Calculated properties

We ran PET-OMAD-S (machine-learned potential) on Hf4GaAsN2 (P-6m2) and found that its ΔE_f is -1.3 eV per atom. When a Cu6Au5Ni(0 1 0) slab (#65) (17.5 Å film) is calculated with hybrid DFT (HSE06), the calculated bandgap is 0.0 eV. We ran r2SCAN+SOC on a Mo6WNb2(0 0 1) slab (#12) (9.8 Å film) and found that its work function φ is 3.7 eV. When a free-standing 2D crystal of CuS2C2O6F6 (#2) (1 layer) is calculated with HSE06+D3(BJ), the directional harmonic mean hole mass ⟨1/m_h*⟩⁻¹ is 1.969 m_0 and the largest atomic spin magnetic moment is 0.825 Bohr magnetons.